DFT results

CuFeO(AsO4) (space group Pnma) by r2SCAN+U -> E(lowest non-altermagnetic order) − E(lowest altermagnetic order) -12.4 meV per magnetic atom
AlTiN (space group P63/mmc) by r2SCAN -> calculated energy gap 0.00 eV
orthorhombic MgMn2B4 (space group Immm), (011)-oriented surface by r2SCAN -> electron work function 5.03 eV
tetragonal Na6Co2O5 (space group P42/mnm), transition: Néel by HSE06 fit to orders, Monte Carlo -> Néel point from a fit to magnetic orders with the HSE06 hybrid functional 41 K
cubic Na4SiTe4 (space group P-43m), (100)-oriented surface by r2SCAN -> ionisation energy 4.54 eV
orthorhombic Ga2HfTaN5 (space group Pmc21) by r2SCAN -> E_form -1.09 eV per atom
triclinic YMoSe3 (space group P-1) by r2SCAN+rVV10 -> ρ_calc 5.92 g/cc, decomposition energy ΔEd (compound minus competing phases) 98 meV atom⁻¹, cohesive energy Ec 5.03 eV per atom, density of states at the Fermi energy 0.11 per eV per atom
tetragonal Ca2CrMn2P2O2 (space group I4/mmm) by r2SCAN -> incompressibility 76 GPa
tetragonal TiGa2Sn2 (space group P4/mmm) by r2SCAN -> magnetic moment per atom 0.00 μB per atom
LaNb3Ga2B4 (space group P-6m2) by r2SCAN -> ρ_calc 7.21 g/cc, decomposition energy ΔEd (compound minus competing phases) 256 meV atom⁻¹, cohesive energy Ec 5.94 eV per atom, density of states at the Fermi energy 0.61 per eV per atom
monoclinic LaTa5N4 (space group P2/m) by r2SCAN -> ρ_calc 13.33 g/cc, decomposition energy ΔEd (compound minus competing phases) 66 meV atom⁻¹, cohesive energy Ec 7.45 eV per atom, density of states at the Fermi energy 0.34 per eV per atom
orthorhombic BiVO4 (space group C2221) by r2SCAN -> calculated energy gap 2.94 eV